Computed values

ordered Mg0.5Zn0.5O (P3m1, trigonal) by B3LYP → static k value 7.1
ScLiSi2O6 clinopyroxene (C2/c, monoclinic) by HSE06 → static k value 8.1
cadmium beryllium telluride (Cd4BeTe5) (I-4, tetragonal) by B3LYP → static k value 11.0
ZnNa2SiO4 (Pc, monoclinic) by r2SCAN → static k value 5.8
zinc-blende CaTe by r²SCAN+rVV10 → static k value 6.0
Zn2CoTeO6 (C2/c) by r²SCAN+U, with PBEsol+U's ε∞ → static k value 11.0
Ba2NH (R-3m, rhombohedral) by r²SCANh → static k value 63.8
gadolinium tungsten oxide (Gd2W3O12) (Pbcn, orthorhombic) by r²SCAN+U, with HSE06's ε∞ → static k value 6.3